Relaxed structures from a DFT study of the reaction O-Ni(acac)* + H2O → O-Ni(OH)* + Hacac (co-reactant's ligand exchange; following O-H* + Ni(acac)2 → O-Ni(acac)* + Hacac; the grafted Ni is bonded to one O and one OH of the surface) on α-cristobalite SiO2(101) with 4.9 single silanols per nm²

They can include metastable forms and reference structures, such as a clean host or a free molecule. Learned potentials proposed many of the starting structures, and made any amorphous part.

A slab (C5H22NiO66Si32, net moment 2 μB), relaxed in r2SCAN+rVV10 with the first 40 atoms held:
126
Lattice="12.8567 0 0 -2.0524 12.6918 0 0 0 25" pbc="T T F"
H 7.08 2.814 6
H 3.353 5.987 6
H -0.375 9.16 6
H 8.755 12.333 6
H 1.73 0.184 6.474
H 10.859 3.357 6.474
H 7.132 6.53 6.474
H 3.405 9.703 6.474
O 5.86 1.102 7.332
O 2.133 4.275 7.332
O 11.262 7.448 7.332
O 7.535 10.621 7.332
Si 6.589 2.542 7.355
Si 2.862 5.715 7.355
Si -0.866 8.888 7.355
Si 8.264 12.061 7.355
Si 2.254 0.294 7.843
O 9.266 0.518 7.774
Si 11.383 3.467 7.843
O 5.539 3.691 7.774
Si 7.656 6.64 7.843
O 1.812 6.864 7.774
Si 3.929 9.813 7.843
O 10.942 10.037 7.774
O 0 2.816 7.898
O 9.129 5.989 7.898
O 5.402 9.162 7.898
O 1.675 12.335 7.898
Si 5.232 0.017 8.345
O 2.383 1.84 8.29
Si 1.505 3.19 8.345
O 11.512 5.013 8.29
Si 10.634 6.363 8.345
O 7.785 8.186 8.29
Si 6.907 9.536 8.345
O 4.058 11.358 8.29
O 7.806 2.577 8.414
O 4.078 5.75 8.414
O 0.351 8.923 8.414
O 9.48 12.096 8.414
Si 9.107 1.719 8.853
O 10.407 2.677 8.865
Si 5.379 4.895 8.853
O 6.681 5.85 8.863
Si 1.65 8.064 8.853
O 2.953 9.019 8.862
Si 10.779 11.237 8.854
O -0.777 12.195 8.863
O 5.212 0.65 9.831
O 1.519 3.839 9.819
O 10.647 7.006 9.824
O 6.948 10.187 9.817
O 1.463 7.47 10.343
O 10.577 10.657 10.347
O 8.929 1.147 10.358
O 5.209 4.339 10.361
O 0.053 2.197 11.249
O 5.432 8.559 11.21
Si 6.25 9.954 11.242
Si 4.539 0.455 11.288
Si 0.836 3.615 11.257
O 9.172 5.374 11.258
Si 9.969 6.786 11.264
O 1.686 11.751 11.33
O 5.245 11.183 11.546
O 3.583 1.71 11.629
O -0.186 4.829 11.571
O 8.956 8.001 11.588
Si 9.401 1.375 11.893
Si 5.659 4.587 11.897
Si 1.919 7.728 11.878
Si 11.066 10.872 11.88
O -0.339 10.236 12.124
O 10.867 0.778 12.176
O 7.118 3.966 12.2
O 5.789 6.16 12.25
O 3.393 7.116 12.15
O 2.042 9.293 12.207
O -1.673 12.445 12.228
O 9.488 2.943 12.256
O 5.751 0.48 12.375
Si 12.427 1.136 12.385
O 1.985 3.659 12.391
Si 8.675 4.329 12.397
O 11.123 6.805 12.398
Si 4.932 7.523 12.36
O 7.384 9.969 12.395
Si 1.197 10.663 12.459
Si -0.403 5.944 12.73
Si 8.722 9.12 12.738
Si 5.012 12.305 12.679
O 8.34 0.585 12.84
Si 3.323 2.832 12.777
O 4.588 3.845 12.85
O 0.866 6.939 12.826
O 9.983 10.123 12.831
O 5.179 8.244 13.81
O -0.168 1.796 13.852
O 8.936 4.987 13.868
O 1.427 11.22 13.922
O -0.754 5.205 14.142
H 6.085 8.177 14.144
O 4.682 11.502 14.096
H 0.743 1.743 14.176
O 2.989 2.181 14.216
H 9.858 4.974 14.162
O 8.366 8.392 14.154
H 5.03 10.601 14.171
H -0.329 4.358 14.317
H 8.777 7.539 14.329
H 3.71 1.676 14.656
H 6.447 3.055 15.04
Ni 2.819 11.621 15.047
O 5.008 0.827 15.351
C 6.025 2.837 16.026
H 5.05 3.327 16.061
C 5.853 1.357 16.162
O 3.689 11.149 16.676
H 6.675 3.251 16.792
C 6.578 0.641 17.111
C 4.406 11.953 17.351
H 7.254 1.199 17.743
H 5.849 10.58 18.087
C 5.167 11.334 18.486
H 4.468 10.813 19.143
H 5.732 12.065 19.058

A slab (C5H24NiO67Si32), relaxed in r2SCAN+rVV10 with the first 40 atoms held:
129
Lattice="12.8567 0 0 -2.0524 12.6918 0 0 0 27.5" pbc="T T F"
H 7.08 2.814 6
H 3.353 5.987 6
H -0.375 9.16 6
H 8.755 12.333 6
H 1.73 0.184 6.474
H 10.859 3.357 6.474
H 7.132 6.53 6.474
H 3.405 9.703 6.474
O 5.86 1.102 7.332
O 2.133 4.275 7.332
O 11.262 7.448 7.332
O 7.535 10.621 7.332
Si 6.589 2.542 7.355
Si 2.862 5.715 7.355
Si -0.866 8.888 7.355
Si 8.264 12.061 7.355
Si 2.254 0.294 7.843
O 9.266 0.518 7.774
Si 11.383 3.467 7.843
O 5.539 3.691 7.774
Si 7.656 6.64 7.843
O 1.812 6.864 7.774
Si 3.929 9.813 7.843
O 10.942 10.037 7.774
O 0 2.816 7.898
O 9.129 5.989 7.898
O 5.402 9.162 7.898
O 1.675 12.335 7.898
Si 5.232 0.017 8.345
O 2.383 1.84 8.29
Si 1.505 3.19 8.345
O 11.512 5.013 8.29
Si 10.634 6.363 8.345
O 7.785 8.186 8.29
Si 6.907 9.536 8.345
O 4.058 11.358 8.29
O 7.806 2.577 8.414
O 4.078 5.75 8.414
O 0.351 8.923 8.414
O 9.48 12.096 8.414
Si 9.105 1.721 8.849
O 10.408 2.674 8.865
Si 5.376 4.892 8.858
O 6.681 5.844 8.865
Si 1.65 8.071 8.866
O 2.961 9.013 8.862
Si 10.774 11.237 8.853
O -0.776 12.188 8.866
O 5.311 0.639 9.823
O 1.543 3.8 9.839
O 10.665 6.995 9.827
O 6.924 10.165 9.83
O 8.902 1.159 10.349
O 10.509 10.68 10.345
O 5.172 4.338 10.366
O 1.448 7.578 10.396
Si 4.595 0.343 11.233
O 0.056 2.128 11.232
O 9.185 5.309 11.203
O 5.499 8.46 11.244
O 1.767 11.622 11.156
Si 0.878 3.526 11.279
Si 9.981 6.721 11.253
Si 6.264 9.889 11.269
O 3.572 1.569 11.496
O -0.113 4.756 11.618
O 8.959 7.922 11.594
O 5.23 11.079 11.623
Si 9.369 1.36 11.884
Si 5.616 4.508 11.916
Si 11.033 10.842 11.869
Si 1.881 7.785 11.951
O -0.35 10.228 11.984
O 10.834 0.74 12.125
O 7.106 3.937 12.15
O 3.357 7.17 12.179
O 9.479 2.919 12.294
O -1.716 12.4 12.299
O 5.736 0.374 12.39
Si 12.382 1.097 12.372
O 2.018 3.472 12.429
Si 8.655 4.304 12.366
O 5.679 6.061 12.357
O 11.129 6.703 12.392
Si 4.913 7.483 12.408
O 1.975 9.322 12.436
O 7.427 9.919 12.392
Si 1.144 10.726 12.388
Si 3.361 2.608 12.718
Si 8.738 9.041 12.744
Si 5.023 12.232 12.736
O 8.315 0.568 12.818
O 4.595 3.649 12.839
Si -0.381 5.878 12.752
O 10.014 10.029 12.838
O 0.842 6.926 12.858
O 1.25 11.674 13.672
H 3.08 0.737 13.85
O -0.272 1.81 13.831
O 8.888 5.036 13.811
O 5.152 8.226 13.845
O 3.163 1.704 14.065
H 0.589 1.674 14.243
H -0.421 4.208 14.236
H 9.79 4.981 14.155
O -0.703 5.128 14.167
H 8.641 7.357 14.208
H 6.06 8.21 14.176
O 8.401 8.29 14.153
H 4.812 10.57 14.224
O 4.83 11.537 14.207
H 11.413 8.259 14.466
O 0.197 9.889 15.149
H 4.497 0.655 15.171
H 3.546 12.242 15.177
Ni 1.445 11.152 15.435
C -1.31 8.137 15.538
O 2.745 12.558 15.654
H -1.075 7.098 15.77
H 10.608 8.393 16.036
C -0.223 9.048 16.015
O 1.775 10.758 17.168
C 0.246 8.96 17.325
C 1.218 9.817 17.831
H -0.171 8.2 17.971
C 1.688 9.696 19.249
H 2.773 9.58 19.264
H 1.221 8.857 19.761
H 1.457 10.62 19.783

A slab (C5H24NiO67Si32), relaxed in r2SCAN+rVV10 with the first 40 atoms held:
129
Lattice="12.8567 0 0 -2.0524 12.6918 0 0 0 27.5" pbc="T T F"
H 7.08 2.814 6
H 3.353 5.987 6
H -0.375 9.16 6
H 8.755 12.333 6
H 1.73 0.184 6.474
H 10.859 3.357 6.474
H 7.132 6.53 6.474
H 3.405 9.703 6.474
O 5.86 1.102 7.332
O 2.133 4.275 7.332
O 11.262 7.448 7.332
O 7.535 10.621 7.332
Si 6.589 2.542 7.355
Si 2.862 5.715 7.355
Si -0.866 8.888 7.355
Si 8.264 12.061 7.355
Si 2.254 0.294 7.843
O 9.266 0.518 7.774
Si 11.383 3.467 7.843
O 5.539 3.691 7.774
Si 7.656 6.64 7.843
O 1.812 6.864 7.774
Si 3.929 9.813 7.843
O 10.942 10.037 7.774
O 0 2.816 7.898
O 9.129 5.989 7.898
O 5.402 9.162 7.898
O 1.675 12.335 7.898
Si 5.232 0.017 8.345
O 2.383 1.84 8.29
Si 1.505 3.19 8.345
O 11.512 5.013 8.29
Si 10.634 6.363 8.345
O 7.785 8.186 8.29
Si 6.907 9.536 8.345
O 4.058 11.358 8.29
O 7.806 2.577 8.414
O 4.078 5.75 8.414
O 0.351 8.923 8.414
O 9.48 12.096 8.414
Si 9.109 1.722 8.847
Si 1.649 8.068 8.85
O 10.407 2.68 8.863
Si 5.377 4.891 8.854
O 6.678 5.849 8.864
O 2.957 9.015 8.866
Si 10.778 11.237 8.855
O -0.775 12.191 8.863
O 5.25 0.629 9.839
O 1.538 3.851 9.811
O 10.663 7.01 9.821
O 6.91 10.153 9.836
O 8.948 1.151 10.347
O 10.556 10.67 10.35
O 5.196 4.313 10.353
O 1.437 7.503 10.351
O 0.117 2.145 11.204
Si 0.872 3.576 11.247
O 9.142 5.392 11.218
Si 4.607 0.378 11.302
Si 9.976 6.78 11.255
O 5.47 8.543 11.345
Si 6.27 9.954 11.3
O 1.799 11.643 11.303
O 3.588 1.593 11.626
O -0.178 4.758 11.579
O 8.986 8.004 11.594
O 5.277 11.184 11.622
Si 9.443 1.416 11.866
Si 5.656 4.516 11.893
Si 1.895 7.674 11.888
Si 11.082 10.864 11.873
O -0.311 10.232 12.039
O 10.9 0.795 12.148
O 3.375 7.07 12.121
O 9.557 2.99 12.203
O 7.134 3.921 12.161
O 5.757 6.085 12.269
O -1.652 12.427 12.257
O 5.79 0.44 12.412
Si 12.461 1.128 12.366
O 2.033 3.609 12.367
Si 8.678 4.333 12.358
O 11.128 6.744 12.392
Si 4.912 7.451 12.405
O 2.002 9.215 12.369
O 7.45 9.984 12.403
Si 1.2 10.659 12.467
Si -0.414 5.867 12.735
O 8.375 0.685 12.829
Si 3.333 2.724 12.759
O 4.616 3.719 12.842
O 0.862 6.857 12.831
Si 8.764 9.112 12.757
Si 5.096 12.326 12.753
O 10.04 10.097 12.851
O -0.137 1.836 13.814
O 8.919 4.999 13.83
O 5.037 8.051 13.925
O 1.354 11.28 13.907
H 0.776 1.78 14.137
H 9.836 4.975 14.141
O -0.765 5.121 14.142
O 2.938 2.053 14.177
H 5.926 8.304 14.207
O 8.416 8.376 14.167
H 2.303 9.074 14.159
O 5.009 11.564 14.187
H -0.422 4.226 14.258
H 8.734 7.475 14.286
H 3.483 1.321 14.537
H 5.84 2.654 14.871
H 3.589 8.928 14.978
H 5.259 12.079 14.964
O 2.666 9.232 15.05
Ni 2.59 11.146 15.288
O 4.66 0.316 15.454
C 5.577 2.443 15.911
C 5.546 0.961 16.12
H 4.585 2.868 16.071
H 6.297 2.927 16.565
O 3.693 10.827 16.734
C 6.468 0.369 16.989
C 4.425 11.695 17.304
H 7.153 1.019 17.515
H 6.173 10.622 17.849
C 5.364 11.165 18.345
H 4.839 10.45 18.978
H 5.795 11.957 18.952

A slab (C5H22NiO66Si32, net moment 2 μB), relaxed in r2SCAN+rVV10 with the first 40 atoms held:
126
Lattice="12.8567 0 0 -2.0524 12.6918 0 0 0 27.5" pbc="T T F"
H 7.08 2.814 6
H 3.353 5.987 6
H -0.375 9.16 6
H 8.755 12.333 6
H 1.73 0.184 6.474
H 10.859 3.357 6.474
H 7.132 6.53 6.474
H 3.405 9.703 6.474
O 5.86 1.102 7.332
O 2.133 4.275 7.332
O 11.262 7.448 7.332
O 7.535 10.621 7.332
Si 6.589 2.542 7.355
Si 2.862 5.715 7.355
Si -0.866 8.888 7.355
Si 8.264 12.061 7.355
Si 2.254 0.294 7.843
O 9.266 0.518 7.774
Si 11.383 3.467 7.843
O 5.539 3.691 7.774
Si 7.656 6.64 7.843
O 1.812 6.864 7.774
Si 3.929 9.813 7.843
O 10.942 10.037 7.774
O 0 2.816 7.898
O 9.129 5.989 7.898
O 5.402 9.162 7.898
O 1.675 12.335 7.898
Si 5.232 0.017 8.345
O 2.383 1.84 8.29
Si 1.505 3.19 8.345
O 11.512 5.013 8.29
Si 10.634 6.363 8.345
O 7.785 8.186 8.29
Si 6.907 9.536 8.345
O 4.058 11.358 8.29
O 7.806 2.577 8.414
O 4.078 5.75 8.414
O 0.351 8.923 8.414
O 9.48 12.096 8.414
Si 9.107 1.719 8.854
O 10.407 2.676 8.865
Si 5.379 4.895 8.852
O 6.681 5.85 8.863
Si 1.65 8.064 8.854
O 2.953 9.019 8.862
Si 10.779 11.236 8.854
O -0.777 12.194 8.863
O 5.212 0.65 9.831
O 1.52 3.838 9.82
O 10.646 7.006 9.824
O 6.95 10.187 9.817
O 1.463 7.471 10.343
O 10.576 10.657 10.347
O 8.928 1.146 10.359
O 5.21 4.34 10.361
O 0.051 2.197 11.249
O 5.432 8.56 11.207
Si 6.25 9.955 11.24
Si 4.539 0.455 11.289
Si 0.836 3.614 11.258
O 9.174 5.373 11.259
Si 9.97 6.785 11.265
O 1.687 11.751 11.331
O 5.245 11.184 11.543
O 3.585 1.711 11.63
O -0.184 4.829 11.571
O 8.955 8 11.59
Si 9.4 1.373 11.893
Si 5.659 4.589 11.898
Si 1.919 7.728 11.879
Si 11.066 10.872 11.879
O 3.393 7.116 12.15
O -0.339 10.236 12.122
O 10.866 0.776 12.175
O 7.118 3.967 12.202
O 2.042 9.293 12.209
O -1.673 12.445 12.226
O 9.486 2.941 12.258
O 5.79 6.162 12.25
O 5.753 0.481 12.375
Si 12.426 1.135 12.384
O 1.984 3.654 12.392
Si 8.675 4.328 12.398
O 11.124 6.804 12.399
Si 4.932 7.525 12.359
O 7.384 9.969 12.394
Si 1.196 10.663 12.459
Si -0.402 5.943 12.73
Si 8.722 9.121 12.738
Si 5.011 12.303 12.678
O 8.34 0.582 12.841
Si 3.325 2.832 12.779
O 4.587 3.848 12.85
O 0.866 6.938 12.827
O 9.982 10.123 12.831
O 5.179 8.249 13.808
O -0.169 1.794 13.851
O 8.936 4.985 13.869
O 1.425 11.219 13.923
O -0.753 5.204 14.142
H 6.086 8.183 14.141
O 4.678 11.496 14.092
H 0.74 1.738 14.179
O 2.999 2.182 14.219
H 9.86 4.974 14.161
O 8.364 8.395 14.155
H 5.016 10.59 14.162
H -0.325 4.359 14.317
H 8.777 7.544 14.333
H 3.726 1.688 14.66
H 6.54 3.017 14.982
Ni 2.817 11.632 15.044
O 5.038 0.84 15.343
C 6.126 2.827 15.977
H 5.168 3.349 16.019
C 5.911 1.355 16.134
H 6.8 3.23 16.728
O 3.678 11.158 16.678
C 6.633 0.629 17.079
C 4.424 11.948 17.336
H 7.334 1.175 17.694
H 5.675 10.429 18.143
C 5.161 11.328 18.486
H 5.873 12.012 18.94
H 4.438 11.012 19.242

A slab (C5H22NiO66Si32, net moment 2 μB), relaxed in r2SCAN+rVV10 with the first 40 atoms held:
126
Lattice="12.8567 0 0 -2.0524 12.6918 0 0 0 27.5" pbc="T T F"
H 7.08 2.814 6
H 3.353 5.987 6
H -0.375 9.16 6
H 8.755 12.333 6
H 1.73 0.184 6.474
H 10.859 3.357 6.474
H 7.132 6.53 6.474
H 3.405 9.703 6.474
O 5.86 1.102 7.332
O 2.133 4.275 7.332
O 11.262 7.448 7.332
O 7.535 10.621 7.332
Si 6.589 2.542 7.355
Si 2.862 5.715 7.355
Si -0.866 8.888 7.355
Si 8.264 12.061 7.355
Si 2.254 0.294 7.843
O 9.266 0.518 7.774
Si 11.383 3.467 7.843
O 5.539 3.691 7.774
Si 7.656 6.64 7.843
O 1.812 6.864 7.774
Si 3.929 9.813 7.843
O 10.942 10.037 7.774
O 0 2.816 7.898
O 9.129 5.989 7.898
O 5.402 9.162 7.898
O 1.675 12.335 7.898
Si 5.232 0.017 8.345
O 2.383 1.84 8.29
Si 1.505 3.19 8.345
O 11.512 5.013 8.29
Si 10.634 6.363 8.345
O 7.785 8.186 8.29
Si 6.907 9.536 8.345
O 4.058 11.358 8.29
O 7.806 2.577 8.414
O 4.078 5.75 8.414
O 0.351 8.923 8.414
O 9.48 12.096 8.414
Si 9.107 1.719 8.853
O 10.407 2.677 8.865
Si 5.379 4.895 8.853
O 6.681 5.85 8.863
Si 1.65 8.064 8.853
O 2.953 9.019 8.862
Si 10.779 11.237 8.855
O -0.777 12.194 8.863
O 5.212 0.649 9.832
O 1.52 3.839 9.819
O 10.648 7.007 9.823
O 6.948 10.187 9.818
O 1.463 7.468 10.342
O 10.576 10.657 10.347
O 8.929 1.147 10.358
O 5.209 4.339 10.361
O 0.057 2.194 11.249
O 5.434 8.558 11.21
Si 6.25 9.953 11.243
Si 4.54 0.454 11.289
Si 0.838 3.614 11.258
O 9.175 5.372 11.256
Si 9.971 6.785 11.264
O 1.687 11.75 11.332
O 3.585 1.71 11.629
O -0.185 4.826 11.573
O 8.956 7.999 11.588
O 5.246 11.181 11.551
Si 9.403 1.375 11.892
Si 5.66 4.586 11.897
Si 1.92 7.726 11.877
Si 11.067 10.87 11.88
O 3.394 7.114 12.148
O -0.339 10.232 12.12
O 10.869 0.778 12.174
O 7.12 3.965 12.197
O 2.043 9.291 12.203
O -1.671 12.443 12.229
O 9.49 2.943 12.256
O 5.791 6.159 12.251
O 5.753 0.48 12.376
Si 12.429 1.134 12.385
O 1.988 3.658 12.391
Si 8.676 4.328 12.396
O 11.124 6.803 12.398
Si 4.933 7.522 12.36
O 7.386 9.968 12.395
Si 1.196 10.659 12.458
Si -0.402 5.942 12.73
Si 8.723 9.118 12.739
Si 5.014 12.306 12.68
O 8.343 0.585 12.839
Si 3.325 2.831 12.778
O 0.867 6.937 12.826
O 9.984 10.12 12.831
O 4.591 3.843 12.851
O 5.177 8.243 13.81
O -0.167 1.794 13.852
O 8.936 4.989 13.866
O 1.426 11.211 13.923
O -0.753 5.205 14.143
H 6.083 8.178 14.145
O 4.683 11.51 14.102
H 0.743 1.741 14.178
O 2.993 2.18 14.217
H 9.858 4.977 14.16
O 8.367 8.389 14.154
H 5.03 10.608 14.182
H -0.329 4.358 14.318
H 8.773 7.532 14.325
H 3.716 1.679 14.66
Ni 2.817 11.627 15.043
H 6.426 3.079 15.1
O 5.014 0.833 15.356
C 5.998 2.842 16.078
H 5.017 3.322 16.111
C 5.838 1.359 16.19
O 3.676 11.147 16.678
H 6.636 3.251 16.857
C 6.553 0.636 17.142
C 4.386 11.945 17.365
H 7.218 1.191 17.788
H 5.856 10.595 18.089
C 5.145 11.317 18.497
H 4.452 10.759 19.127
H 5.681 12.049 19.097

A slab (H16NiO65Si32), relaxed in r2SCAN+rVV10 with the first 40 atoms held:
114
Lattice="12.8567 0 0 -2.0524 12.6918 0 0 0 27.5" pbc="T T F"
H 7.08 2.814 6
H 3.353 5.987 6
H -0.375 9.16 6
H 8.755 12.333 6
H 1.73 0.184 6.474
H 10.859 3.357 6.474
H 7.132 6.53 6.474
H 3.405 9.703 6.474
O 5.86 1.102 7.332
O 2.133 4.275 7.332
O 11.262 7.448 7.332
O 7.535 10.621 7.332
Si 6.589 2.542 7.355
Si 2.862 5.715 7.355
Si -0.866 8.888 7.355
Si 8.264 12.061 7.355
Si 2.254 0.294 7.843
O 9.266 0.518 7.774
Si 11.383 3.467 7.843
O 5.539 3.691 7.774
Si 7.656 6.64 7.843
O 1.812 6.864 7.774
Si 3.929 9.813 7.843
O 10.942 10.037 7.774
O 0 2.816 7.898
O 9.129 5.989 7.898
O 5.402 9.162 7.898
O 1.675 12.335 7.898
Si 5.232 0.017 8.345
O 2.383 1.84 8.29
Si 1.505 3.19 8.345
O 11.512 5.013 8.29
Si 10.634 6.363 8.345
O 7.785 8.186 8.29
Si 6.907 9.536 8.345
O 4.058 11.358 8.29
O 7.806 2.577 8.414
O 4.078 5.75 8.414
O 0.351 8.923 8.414
O 9.48 12.096 8.414
Si 9.112 1.726 8.835
O 10.409 2.681 8.863
Si 5.375 4.894 8.863
O 6.681 5.844 8.862
Si 1.643 8.061 8.852
O 2.952 9.014 8.865
Si 10.776 11.238 8.85
O -0.774 12.189 8.862
O 1.541 3.835 9.82
O 10.64 7.016 9.82
O 6.955 10.124 9.847
O 5.308 0.587 9.871
O 8.947 1.143 10.329
O 1.385 7.467 10.328
O 10.527 10.685 10.342
O 5.172 4.351 10.373
O 0.083 2.151 11.2
O 9.13 5.411 11.235
O 1.701 11.602 11.167
Si 4.568 0.292 11.273
Si 0.874 3.565 11.257
Si 9.973 6.793 11.269
O 5.454 8.489 11.287
Si 6.298 9.862 11.291
O 3.625 1.543 11.627
O -0.152 4.755 11.61
O 8.995 8.024 11.631
O 5.337 11.144 11.587
Si 9.439 1.443 11.836
Si 5.633 4.539 11.921
Si 1.876 7.658 11.858
Si 11.036 10.884 11.866
O 3.349 7.03 12.013
O -0.382 10.193 12.03
O 7.113 3.926 12.125
O 10.873 0.787 12.15
O 9.541 3.007 12.175
O 1.983 9.217 12.249
O -1.648 12.448 12.24
Si 12.436 1.135 12.363
O 2.04 3.537 12.376
Si 8.65 4.348 12.362
O 5.714 6.091 12.361
O 11.141 6.743 12.381
Si 4.852 7.465 12.416
Si 1.143 10.602 12.354
O 5.671 0.164 12.527
O 7.403 9.894 12.465
Si 5.15 12.281 12.69
O 8.315 0.723 12.764
Si 3.354 2.675 12.76
O 4.61 3.686 12.848
Si -0.408 5.874 12.756
O 0.862 6.869 12.842
Si 8.782 9.107 12.822
O 9.982 10.181 12.857
O -0.19 1.838 13.814
O 8.83 4.969 13.846
O 1.336 11.342 13.767
O 4.986 8.151 13.864
Ni 3.114 11.344 14.114
H 3.173 0.969 14.204
H 0.708 1.792 14.17
O 3.01 1.922 14.162
H 9.73 5.103 14.172
O -0.761 5.15 14.167
O 5.022 11.637 14.22
H -0.456 4.246 14.296
O 8.711 8.438 14.286
H 4.262 8.691 14.282
H 8.101 7.71 14.435
H 5.531 10.856 14.476
O 3.259 9.826 15.045
H 2.374 9.478 15.203

A slab (H16NiO65Si32), relaxed in r2SCAN+rVV10 with the first 40 atoms held:
114
Lattice="12.8567 0 0 -2.0524 12.6918 0 0 0 27.5" pbc="T T F"
H 7.08 2.814 6
H 3.353 5.987 6
H -0.375 9.16 6
H 8.755 12.333 6
H 1.73 0.184 6.474
H 10.859 3.357 6.474
H 7.132 6.53 6.474
H 3.405 9.703 6.474
O 5.86 1.102 7.332
O 2.133 4.275 7.332
O 11.262 7.448 7.332
O 7.535 10.621 7.332
Si 6.589 2.542 7.355
Si 2.862 5.715 7.355
Si -0.866 8.888 7.355
Si 8.264 12.061 7.355
Si 2.254 0.294 7.843
O 9.266 0.518 7.774
Si 11.383 3.467 7.843
O 5.539 3.691 7.774
Si 7.656 6.64 7.843
O 1.812 6.864 7.774
Si 3.929 9.813 7.843
O 10.942 10.037 7.774
O 0 2.816 7.898
O 9.129 5.989 7.898
O 5.402 9.162 7.898
O 1.675 12.335 7.898
Si 5.232 0.017 8.345
O 2.383 1.84 8.29
Si 1.505 3.19 8.345
O 11.512 5.013 8.29
Si 10.634 6.363 8.345
O 7.785 8.186 8.29
Si 6.907 9.536 8.345
O 4.058 11.358 8.29
O 7.806 2.577 8.414
O 4.078 5.75 8.414
O 0.351 8.923 8.414
O 9.48 12.096 8.414
Si 9.112 1.726 8.835
O 10.409 2.681 8.863
Si 5.375 4.894 8.862
O 6.681 5.844 8.862
Si 1.643 8.062 8.852
O 2.952 9.014 8.865
Si 10.776 11.237 8.85
O -0.774 12.189 8.863
O 1.542 3.835 9.82
O 10.64 7.016 9.82
O 6.952 10.125 9.846
O 5.309 0.588 9.87
O 8.947 1.142 10.328
O 1.388 7.468 10.329
O 10.527 10.685 10.343
O 5.172 4.347 10.371
O 0.086 2.151 11.201
O 9.131 5.413 11.238
O 1.706 11.602 11.17
Si 4.57 0.294 11.273
Si 0.876 3.565 11.258
Si 9.974 6.794 11.27
O 5.455 8.491 11.291
Si 6.298 9.865 11.292
O 3.623 1.543 11.625
O -0.15 4.755 11.611
O 8.997 8.025 11.632
O 5.336 11.145 11.591
Si 9.441 1.442 11.835
Si 5.636 4.536 11.918
Si 1.879 7.658 11.859
Si 11.039 10.884 11.865
O 3.353 7.031 12.016
O -0.379 10.192 12.026
O 10.875 0.786 12.147
O 7.116 3.921 12.121
O 9.545 3.006 12.172
O -1.646 12.448 12.241
O 1.986 9.216 12.252
Si 12.438 1.133 12.361
O 2.042 3.538 12.376
Si 8.652 4.345 12.362
O 5.718 6.088 12.355
O 11.144 6.745 12.38
Si 4.857 7.462 12.417
Si 1.146 10.601 12.355
O 5.674 0.171 12.526
O 7.406 9.9 12.464
Si 5.15 12.285 12.692
O 8.319 0.723 12.765
Si 3.356 2.675 12.759
O 4.613 3.685 12.847
Si -0.407 5.875 12.756
O 0.865 6.869 12.842
Si 8.783 9.11 12.823
O 9.988 10.178 12.858
O -0.192 1.836 13.814
O 8.827 4.96 13.849
O 1.336 11.339 13.769
O 4.997 8.138 13.869
Ni 3.113 11.34 14.12
H 3.18 0.972 14.207
H 0.706 1.791 14.171
O 3.013 1.924 14.162
H 9.724 5.107 14.174
O -0.759 5.152 14.168
O 5.02 11.646 14.224
H -0.459 4.245 14.294
O 8.706 8.443 14.287
H 4.279 8.686 14.284
H 8.065 7.745 14.446
H 5.536 10.873 14.489
O 3.27 9.82 15.044
H 2.388 9.462 15.2

A slab (H16NiO65Si32), relaxed in r2SCAN+rVV10 with the first 40 atoms held:
114
Lattice="12.8567 0 0 -2.0524 12.6918 0 0 0 27.5" pbc="T T F"
H 7.08 2.814 6
H 3.353 5.987 6
H -0.375 9.16 6
H 8.755 12.333 6
H 1.73 0.184 6.474
H 10.859 3.357 6.474
H 7.132 6.53 6.474
H 3.405 9.703 6.474
O 5.86 1.102 7.332
O 2.133 4.275 7.332
O 11.262 7.448 7.332
O 7.535 10.621 7.332
Si 6.589 2.542 7.355
Si 2.862 5.715 7.355
Si -0.866 8.888 7.355
Si 8.264 12.061 7.355
Si 2.254 0.294 7.843
O 9.266 0.518 7.774
Si 11.383 3.467 7.843
O 5.539 3.691 7.774
Si 7.656 6.64 7.843
O 1.812 6.864 7.774
Si 3.929 9.813 7.843
O 10.942 10.037 7.774
O 0 2.816 7.898
O 9.129 5.989 7.898
O 5.402 9.162 7.898
O 1.675 12.335 7.898
Si 5.232 0.017 8.345
O 2.383 1.84 8.29
Si 1.505 3.19 8.345
O 11.512 5.013 8.29
Si 10.634 6.363 8.345
O 7.785 8.186 8.29
Si 6.907 9.536 8.345
O 4.058 11.358 8.29
O 7.806 2.577 8.414
O 4.078 5.75 8.414
O 0.351 8.923 8.414
O 9.48 12.096 8.414
Si 9.111 1.725 8.838
O 10.408 2.681 8.864
Si 5.375 4.891 8.859
O 6.679 5.845 8.864
Si 1.649 8.066 8.864
O 2.956 9.017 8.861
Si 10.772 11.236 8.852
O -0.776 12.187 8.864
O 1.517 3.822 9.827
O 10.657 7.01 9.82
O 6.931 10.156 9.835
O 5.31 0.606 9.858
O 8.936 1.148 10.333
O 10.49 10.671 10.336
O 5.176 4.311 10.355
O 1.456 7.532 10.376
O 1.679 11.608 11.106
Si 4.528 0.306 11.235
O 0.041 2.162 11.239
O 9.132 5.381 11.203
Si 9.963 6.771 11.249
Si 0.849 3.568 11.27
O 5.464 8.485 11.251
Si 6.269 9.885 11.273
O 3.574 1.557 11.563
O -0.154 4.784 11.615
O 8.963 7.992 11.581
O 5.275 11.123 11.612
Si 9.398 1.422 11.856
Si 5.618 4.499 11.906
Si 1.881 7.756 11.931
Si 10.995 10.86 11.862
O -0.409 10.2 12.002
O 7.109 3.927 12.148
O 10.832 0.774 12.18
O 9.516 2.985 12.211
O 3.359 7.163 12.186
O -1.715 12.424 12.241
O 5.69 6.061 12.304
Si 12.396 1.123 12.387
O 2.021 3.546 12.383
Si 8.65 4.342 12.355
O 11.108 6.751 12.388
Si 4.917 7.474 12.414
O 1.944 9.309 12.353
O 7.398 9.928 12.425
Si 1.09 10.693 12.351
O 5.62 0.191 12.496
Si 3.323 2.651 12.741
Si 5.081 12.266 12.713
O 8.261 0.698 12.761
O 4.594 3.652 12.832
Si -0.416 5.909 12.754
O 0.837 6.92 12.846
Si 8.728 9.07 12.767
O 9.968 10.099 12.854
O 1.173 11.594 13.677
O -0.212 1.797 13.846
O 8.897 5.025 13.814
O 5.193 8.173 13.854
H 3.071 0.883 14.087
O 2.99 1.855 14.115
H 0.689 1.739 14.193
H 9.801 4.967 14.155
O -0.786 5.19 14.167
H 6.085 8.08 14.214
O 8.397 8.315 14.166
Ni 2.939 11.672 14.155
O 4.905 11.675 14.249
H 8.759 7.432 14.305
H -0.369 4.348 14.373
H 5.137 10.766 14.489
O 2.855 10.583 15.524
H 1.943 10.29 15.632
